Simulation summary

compound	space group	case	theory	remark	result
zinc-blende AlAs	F-43m	O on As's site, net spin 1 μB at charge 0 and 0 μB at charge -1	HSE06	one vibration describes it poorly; such values missed their lab check	Huang–Rhys factor on the q = 0 potential energy surface, starting from the q = -1 structure 59; energy of the effective phonon mode at charge 0, 1D configuration coordinate for the 0/-1 transition 15 meV; Huang–Rhys factor on the q = -1 potential energy surface, starting from the q = 0 structure 29; energy of the effective phonon mode at charge -1, 1D configuration coordinate for the 0/-1 transition 22 meV; luminescence band width at 0 K for capture of a hole by the defect with charge -1 0.24 eV
β-trisilicon tetranitride	P6_3/m	complex of a Si-on-N antisite and an O atom occupying a N lattice site (Si(N)–O(N)), charge -1, spin 1/2, on the N site with 3 Si at a mean 1.74 Å and the N site with 3 Si at a mean 1.74 Å, about C1 symmetry, nucleus: Si with 3 N at 1.74 to 1.78 Å and 1 Si at 2.19 Å, 4.72 Å from the atom with the most spin	HSE06	-	Voronoi atomic spin population ρ 0.125 electrons; s contribution to the site's PAW-sphere spin magnetisation 0.026 electrons; p-projected spin magnetization within the atom's PAW sphere 0.044 electrons; integrated d spin density inside the atomic PAW sphere 0.003 electrons
amorphous In-Ga-Zn oxide (In:Ga:Zn = 2:1:3)	-	In atom (bonded to 6 O at 2.09 to 2.39 Å), defect-free, quenched sample 3	LAK on r2SCAN geometries	such values missed their lab check, which had only other elements; a learned potential made the glass	¹¹⁵In nuclear quadrupole coupling constant (C_Q) -198 MHz
amorphous SiO2 with 4.1 OH per nm²	-	etch step (*O)2SiF(OH) + HF(g) + NH3(g) → (*O)2SiF2 + H2O(g) + NH3(g) (HF replacing OH, with NH3 as the proton's relay), at a site where one Si atom starts bonded to F at 1.59, O at 1.59, O at 1.61, O at 1.63 Å, 1.45 nm² cell	r2SCAN+rVV10	one patch of a glass that a learned potential made; one site of one small amorphous model; the reference surface relaxed to a lower form; the saddle covers only a later part of the step; the surface is metastable, as it has a lower form	ΔE_ZPE for the barrier measured from the adsorbed state 0.03 eV; change in zero-point energy from the separated reactants to the transition state 0.24 eV
low-density a-InGaZnO4 (ρ = 5.53 g/cm³)	-	O atom (bonded to 1 Ga and 2 Zn; 3.79 Å from the defect) at interstitial H (charge -1; as H on metal; nearest metals Ga at 1.5 Å, Ga at 2.7 Å, Ga at 2.8 Å, Ga at 3.2 Å and Zn at 3.3 Å)	LAK on r2SCAN geometries	such values missed their lab check; a learned potential made the glass; usually not the lowest form at this charge; includes a lasting rearrangement of the glass	oxygen-17 quadrupolar coupling C_Q 4.90 MHz
amorphous indium zinc oxide with an atomic In:Zn ratio of 1:5	-	O atom (bonded to 1 In and 3 Zn at 1.88 to 2.15 Å), pristine, quenched model 4	r2SCAN with semicore states	such values missed their lab check; a learned potential made the glass; the sign means little, as η is near 1	oxygen-17 quadrupolar coupling C_Q -1.95 MHz
pristine W(110)	-	surface W atom (bonded to H and 10 W, and to Se of the adsorbate; 0.1 Å above the adsorbate-free surface's top heavy atom) beside reacted H2Se (split into Se (on W) and 2 × H (on W)), areal coverage of 0.88 per square nanometer	r2SCAN on r2SCAN+rVV10 geometries	other products may be lower	ground-state Bader charge of W 0.25 e; atoms-in-molecules (AIM) charge on W with the core vacancy present and its charge counted -0.32 e
Zr	P63/mmc	C migration by the interstitial mechanism, at the highest saddle for diffusion in three dimensions, C next to 5 Zr	r²SCAN	-	q_Bader(C) -1.99 e; QTAIM atomic basin volume of C 15.1 Å3
free-standing (011) slab of polar orthorhombic (Pca21) ZrO2 with 8 cation layers	-	polar axis along c, 1×2 cell, F⁻ adsorption on the positive face and F-for-O substitution on the negative face, 1 of each per 76 Å² cell	one-shot HSE06 on r2SCAN+rVV10 orbitals and geometries	not checked against measurements; the bare film is only metastable; it may have no barrier to the lower form; only metastable	ionization potential change ΔI compared with the bare slab (bulk valence band top to vacuum level, both faces averaged) 1.12 eV
the intermediate in the aqueous cleavage of the Si-N bond of SiF3-N(CH3)2 (a cluster model of SiCN) by acid hydrolysis with H3O⁺	-	3 further explicit waters, etchant at 1 mol/L, associative path; at this point: adduct	B3LYP-D4/C-PCM	-	interatomic distance r(Si-N) for the bond to the departing group 1.953 Å; Si-O bond length (entering group) 1.665 Å; angle between the newly bound group and the leaving group at the reaction center 89 °
hafnium diboride	P6/mmm	Os diffusion by exchange with a vacancy, Hf-site substitutional–vacancy pair, vacancy also on the Hf site	RPBE on r2SCAN geometries	not checked against measurements; an upper bound; activation energies built on it missed their lab check	barrier to migration parallel to the (001) plane 5.36 eV; upper bound on the migration barrier for three-dimensional diffusion 8.35 eV; highest saddle-point energy for solute jumps, relative to the most stable solute–vacancy pair 4.26 eV
amorphous mixed oxide of indium, gallium and zinc in the atomic proportions 1:1:2	-	Zn atom (bonded to 4 O; 3.75 Å from the defect) at an O vacancy with one H 3.4 Å away (charge -1; as H on metal; the missing O was bonded to 1 Ga and 3 Zn; the metals nearest to the vacant site are Zn at 1.5 Å, Ga at 1.6 Å, Zn at 2.8 Å, Zn at 3.3 Å and Zn at 3.4 Å)	HSE06 on r2SCAN geometries	such values missed their lab check; a learned potential made the glass; metals trap two of the electrons, and in HSE06 such forms are almost never as stable as charge +1	⁶⁷Zn quadrupolar coupling constant C_Q 21.0 MHz